crystal	space group	system	functional	remark	result
gas-phase reaction Al(CH₃O)(CH₃)₂ + CH₃OH → Al(CH₃O)₂(CH₃) + CH₄	-	-	CCSD(T)//ωB97X-D3(BJ)	the same calculation in ωB97M-V missed its lab check on activation energies	ΔH‡ (298 K, singlet path, vs. separated reactants) -12.6 kJ/mol
rhenium (Re)	P6₃/mmc, #194	vacancy-mediated migration of rhodium, occupying the Re lattice site, associated with a missing Re atom	r²SCAN	-	rhodium Bader net charge in the minimum-energy state -0.48 e; Rh magnetic moment in the lowest-energy configuration 0 μ_B; defect relaxation volume in the ground state -5.9 Å^3; d_min(Rh-Re) in the lowest-energy configuration 2.68 Å
near-interface In_P in the pseudomorphic In₀.₅Ga₀.₅As/InP(001) heterostructure	-	InP side of interface 1, depth 8.1 Å, 4 In first neighbours	TASK	one site in one model; shallow levels aren't counted	preferred charge state in the p-type limit (Fermi level at the In₀.₅Ga₀.₅As VBM) 1 e; favored charge state under n-type-limit conditions, EF = EC of In₀.₅Ga₀.₅As -1 e
4H-SiC	P63mc	Mg on Si's site next to Sc on Si's site, 4H polytype, charge 0, spin 3/2, on the hexagonal site of Si and the quasi-cubic site of Si, about Cs symmetry, nucleus: Si with 4 C at 1.82 to 1.89 Å, 1.82 Å from the atom with the most spin, mean of 2 alike	HSE	the ground state is unsure	spin density integrated over the atom's Voronoi cell 0.005 electrons; integrated s spin density inside the atomic PAW sphere -0.003 electrons; PAW-sphere p spin population of the atom -0.008 electrons; Nd↑ − Nd↓ in the atom's PAW sphere 0.011 electrons
gaseous As(NCO)3	-	name: tris(isocyanato)arsine	binary-encounter-Bethe (BEB) theory on G0W0 levels//ωB97X-D3(BJ)	not checked against measurements	total electron-impact ionization cross section at 100 eV 16.5 Å²; total electron-impact ionization cross section at 200 eV 13.9 Å²; total electron-impact ionization cross section at 500 eV 8.55 Å²; total electron-impact ionization cross section at 1000 eV 5.28 Å²
a-HfO₂ (6.7 F/nm²)	-	surface Hf atom (bonded to 3 O and 3 F; 2.7 Å below the adsorbate-free surface's top heavy atom) beside intact adsorbed N2H4, areal coverage of 0.84 per square nanometer	HSE06 ΔSCF on r²SCAN+rVV10 geometries	its lab check passed, but had no case like this; one small patch, and a learned potential made the glass; the surface is metastable, as it has a lower form; its calibration, in a metal, may not carry over; a bond of the surface opens; less sure for a transition metal in a compound	Hf 4f7/2 binding energy (referenced to the vacuum level of the adsorbate-free surface, calibrated to one measured line) 22.80 eV
germanium (Ge)	-	S_{Ge}-Oᵢ complex, at the measured lattice, charge +1, spin 1/2, about C1 symmetry, nucleus: Ge with 4 Ge at 2.43 to 2.45 Å, 2.43 Å from the atom with the most spin	PBEsol on HSE06 geometries	rough, as it's sensitive to the k-mesh; the isotropic part lacks core polarization	isotropic ⁷³Ge hyperfine constant -7.91 MHz; b(⁷³Ge) (hyperfine tensor with A∥ = a + 2b) -1.00 MHz
HfZrO4	Pc	Al on Hf's site next to W on Hf's site, polar orthorhombic phase, Hf and Zr in alternate (001) planes, charge -2, spin 3/2, about C1 symmetry, nucleus: Al with 6 O at 1.87 to 2.12 Å, part of the defect, 3.71 Å from the atom with the most spin	HSE	-	²⁷Al nuclear quadrupole coupling constant (NQCC) -7.23 MHz; electric field gradient asymmetry parameter 0.47; spin density integrated over the atom's Voronoi cell 0.002 electrons; integrated s spin density inside the atomic PAW sphere 0.001 electrons; PAW-sphere p spin population of the atom 0.001 electrons
gallium arsenide (GaAs)	F4̄3m, #216	O on As's site at the Ga core of the perfect 60° dislocation, Burgers vector 1/2⟨110⟩, line along ⟨110⟩, glide plane (111), core structure: glide set, with a 5/7 ring and a single period, one defect per 16.0 Å of line	r²SCAN	not checked against measurements	charge transition level ε(+1/-1) in the bulk, relative to the VBM 0.72 eV
monoclinic ZrO2	P21/c	Cu on Zr's site, charge -1, atom: O with 1 Cu at 1.82 Å and 2 Zr at 2.06 to 2.19 Å, 1.8 Å from the defect	r²SCAN ΔSCF	such values missed their lab check; the ground state's spin is unsure	O 1s BE shift referenced to the same crystallographic site in the pristine host -0.17 eV; O 1s BE shift referenced to the mean over O sites in the pristine host -0.39 eV; O 1s initial-state CLS vs. the equivalent site in defect-free bulk 0.33 eV; final-state term of the O 1s CLS (referenced to the equivalent site in the defect-free bulk) -0.50 eV
an O dangling bond (backed by two Hf) with added H near the interface of amorphous HfO2 on monolayer MoS2	-	1.4 Å into the amorphous HfO2 from interface 2	HSE06+D3(BJ)	one site in one model	net spin magnetic moment in charge state 0 0.00 μ_B
the gas-phase protolysis Ta(OH)2F3 + H2O → Ta(OH)3F2 + HF	-	-	ωB97X-D3(BJ)	-	R_Ta–F (reacting bond in reactant 1) 1.89 Å; first-reactant Mayer bond order for the Ta–F bond that undergoes reaction 0.99; Hirshfeld partial charge on the Ta atom of the first reactant 0.96 e; reacting H-O bond distance in reactant 2 0.96 Å; Mayer bond order in reactant 2 of the H–O bond involved in the reaction 1.00
5-atom Cu cluster adsorbed on Cl-passivated Si(100)-2×1, one Cl bonded to every dimer atom	-	lowest-energy isomer identified, without surface reaction	GGA-PBEsol	the same calculation in r2SCAN+rVV10 missed its lab check; an atom lies within the surface; rests on an intact structure that is metastable against reacting with the surface	energy to split into supported clusters of 3 and 2 atoms 0.71 eV
a Si dangling bond (backed by three O) near the interface of SiO2 on Si(001)	-	3.1 Å into the amorphous SiO2 from interface 1, total charge 0, reaction: Si• + HF → Si-F + H	LC-ωPBE	one path at one site in one model; not checked against measurements	EIS relative to neutral DB + HF(g) -0.26 eV; apparent reaction barrier measured from the isolated neutral dangling bond and gaseous HF 0.67 eV; reaction energy at infinite separation of reactants and products -1.14 eV
zinc-blende InP	F-43m	Be migration by the vacancy mechanism, path: the lowest for long-range travel, on In's site, paired with a vacancy of In, charge -4	r²SCAN	the pair may not be bound; this method missed its lab check	minimum eigenvalue of ΔPij = Pij(saddle) − ⟨Pij(ground state)⟩, averaged over orientations, P being the elastic dipole tensor (positive for expansion) -0.4 eV; ΔP2 (ΔP1 ≤ ΔP2 ≤ ΔP3), principal values of the saddle-point elastic dipole minus the orientation-averaged ground-state dipole, positive = expansive 3.2 eV; maximum eigenvalue of the elastic dipole difference P_saddle − ⟨Pgs⟩, with ⟨ ⟩ the average over orientations (positive = expansive) 8.4 eV
indium gallium oxide (amorphous, 2 In per 1 Ga)	-	O atom (bonded to 2 In and 1 Ga; 3.93 Å from the defect) at interstitial H (charge +1; as a hydroxyl; nearest metals In at 2.5 Å, In at 2.5 Å, In at 2.8 Å, In at 3.0 Å and In at 3.1 Å)	r²SCAN	such values missed their lab check; a learned potential made the glass	nuclear quadrupole coupling constant C_Q of ¹⁷O 5.66 MHz; quadrupolar asymmetry parameter ηQ 0.28
tetragonal STO	I4/mcm, #140	point defect Pt_{Ti}, charge -1, spin 1/2, about C1 symmetry, nucleus: Ti with 6 O at 1.79 to 2.03 Å, 3.93 Å from the atom with the most spin	HSE	hardly checked against measurements for such a metal; some of the distortion may be the host's own	⁴⁷Ti Fermi contact term a_iso -8.69 MHz; ⁴⁷Ti anisotropic hyperfine coupling b (A∥ = a + 2b) -1.71 MHz
α-aluminum oxide	-	point defect Co_{Al}, charge +1, spin 1/2, about C3 symmetry, nucleus: Al with 6 O at 1.83 to 2.01 Å, 2.64 Å from the atom with the most spin	DD-PBE0 on HSE06 geometries	the isotropic part lacks core polarization	isotropic ²⁷Al HFCC 7.58 MHz; ²⁷Al dipolar hyperfine coupling b (A∥ = a_iso + 2b) 1.58 MHz
Br adsorbed on clean Ag(111), coverage 3.5 nm⁻²	-	removal of one surface atom as Ag(g), in-plane supercell area: 0.86 nm2	rev-vdW-DF2//r²SCAN+rVV10	not checked against measurements; an upper bound	lowest removal energy found among the sites, with any ligands supplied by the surface 3.10 eV
EtCp adsorbed on Rh(100)	-	-	optB88-vdW//rev-vdW-DF2	the same calculation in rev-vdW-DF2 missed its lab check	E_f (vs. CH₄(g), H₂(g)) 4.24 eV
gaseous Mo(SiH3)CpCl2	-	-	r²SCAN-D4//ωB97X-D3(BJ)	the singlet is spin-contaminated, so the true gap may be twice this	E(singlet) − E(triplet) 8.9 kJ/mol
reactant complex of the gas-phase abstraction Si(CH3)3(N(CH3)2) + O → Si(CH2)(CH3)2(N(CH3)2) + OH	-	in the S = 1 spin state	PBE0-D3(BJ)//ωB97X-D3(BJ)	not checked against measurements	ΔH(298 K) relative to separated reactants -40.8 kJ/mol
amorphous oxide with a metal composition of In:Ga:Zn = 2:3:1	-	O atom (bonded to 3 In and 1 Zn; 3.60 Å from the defect) at an O vacancy (charge +2; the missing O was bonded to 2 In and 2 Ga; nearest metals Ga at 2.2 Å, In at 2.4 Å, In at 2.5 Å, Ga at 3.0 Å and Ga at 3.3 Å)	r²SCAN	not checked against measurements; a learned potential made the glass; without the cell's charged background, about 0.2 eV higher per unit of positive charge; with the core hole its sign may differ	initial-state O 1s core-level shift (CLS) from the mean O binding energy in the defect-free film 0.16 eV; O 1s BE shift (initial state only, same atom, defective minus pristine) 0.32 eV
an Al dangling bond (backed by three N) with Mg in place of the Al near the interface of Si3N4 on the polar faces of Al0.25Ga0.75N	-	0.7 Å into the Al0.25Ga0.75N from interface 1, the metal face, (0001), of Al0.25Ga0.75N against Si3N4	HISS	one site in one model; one charge is only metastable; the same calculation in HSE06 missed its lab check	Et − Ev (0/-1), Al₀.₂₅Ga₀.₇₅N 4.83 eV; Et − Ev (-1/-2), Al₀.₂₅Ga₀.₇₅N 5.13 eV